Simulation summary

r2SCAN+rVV10 shifted to the HSE06 gap run on monoclinic WAs2O8 [C2/m, No. 12] finished: RI (long-wavelength limit) = 1.93, high-frequency dielectric constant = 3.71, refractive index at 589 nm = 1.97, optical anisotropy Δn in the long-wavelength limit = 0.136, birefringence at a wavelength of 589 nm = 0.140, Abbe number V_d = 30
r2SCAN+U run on triclinic ZnMn2CrO6 [P1, No. 1] finished: elastic constant C24 = 25.2 GPa, elastic constant C25 = -16.1 GPa, elastic constant C26 = 1.2 GPa, elastic constant C34 = 17.3 GPa, elastic constant C35 = -6.6 GPa, elastic constant C36 = 1.1 GPa
r2SCAN+rVV10 run on La2AgGaSe5 [Cmc21] finished: occupied Ga 4s band centre relative to the VBM = -7.26 eV, per-atom electron population of the occupied Ga(4p) states = 1.8, per-atom electron population of the occupied Se(4p) states = 4.6, occupied Se 4p band centre relative to the VBM = -2.39 eV
DFT (r2SCAN) run on orthorhombic Sr2AgGa2 [Amm2, No. 38] finished: calculated bandgap = 0.00 eV